Calculated properties

At the DFT (PBEsol) level, a (100)-oriented surface of Au<sub>5</sub>Ag<sub>2</sub>Cu in I4/mmm (8.0 Å slab) shows a work function of 4.8 eV. According to PBEsol+DMFT, ScNiGa in Imma has a largest lasting moment of a d shell in the paramagnet of 0.041 μB, a largest instantaneous moment of a d shell of 1.020 μB and a mass enhancement of the quasiparticles of 1.115. At the r2SCAN+rVV10 level, molybdenum tetrabromide in C2/m shows a largest spin moment on one atom of 0.823 μB. At the DFT-LDA level, tin replacing lead (SnPb) in MgPbF<sub>6</sub> in R-3 (1 in every 4 substituted) (remark: doubtful: it includes the strain energy of another functional's geometry) shows a substitution energy of -3.0 eV. According to DFT (r2SCAN), a (11-20)-oriented surface of Si<sub>4</sub>C in R-3m (3.5 Å slab) (remark: doubtful) has a work function of 4.7 eV. At the DFT (r2SCAN) level, Hg substituting for Ga in YCoGa in P31m (1 in 9) shows a change in volume per atom of 1.321 %. According to MACE-MPA-0 (machine-learned potential), MgH<sub>2</sub>OCl<sub>2</sub> in Pnma has a volume of 16 Å³ per atom. According to hybrid DFT (HSE06), phosphorus replacing oxygen (PO) in 2H-copper aluminum oxide (1 in every 16 substituted) (remark: doubtful: it includes the strain energy of another functional's geometry) has a substitution energy of 8.0 eV. According to vdW-DF3-opt2, a sheet of Hf2S3Se in P-3m1 (1 layer) has an ionization potential of 6.3 eV. At the r2SCAN+rVV10 level, a neutral Zr vacancy in ZrSn2Se6 in P-3m1 (36-atom cell, from the pure elements) shows a defect formation energy of 7.3 eV. At the DFT (PBEsol) level, the (001) surface of Y5Ir2 in C2/c (3.5 Å film) shows a work function of 2.8 eV. According to WC, the (110) surface of MoAs2 in C2/m (9.1 Å film) has a density of states within about 0.2 eV of the Fermi level of 0.622 states/eV per atom. According to MACE-MPA-0 (machine-learned potential), a neutral oxygen vacancy defect (VO) (site 4 of 4) in Sr<sub>3</sub>NbTi<sub>2</sub>O<sub>9</sub> in Cmmm (relative to the pure elements, supercell of 30 atoms) has a defect formation energy of 6.0 eV. According to DFT (PBEsol), ordered Hg<sub>0.75</sub>Zn<sub>0.25</sub>Se in I-42m (remark: without LO-TO splitting) has a top optical phonon of 204 cm⁻¹. At the DFT (r2SCAN) level, the (10-10) surface of V3W3Ge2 in R32 (9.8 Å film) shows a surface energy of 2.8 J/m². According to hybrid DFT (HSE06), tellurium replacing sulfur (TeS) in germanium disulfide in I-42d (Te doping level: 3.12%) has a calculated widest gap near the Fermi level of 3.049 eV and a calculated gap between filled and empty levels of 3.049 eV. As measured, undoped GeS2 (phase not stated) has a band gap of 3.4 eV.